{"compound": "P8S3", "space_group": "R3", "method": "HSE06", "calculated direct band gap [eV]": 2.69}
{"compound": "tetragonal LuZrO3Cl", "space_group": "No. 129", "method": "HSE06", "calculated direct band gap [eV]": 5.68}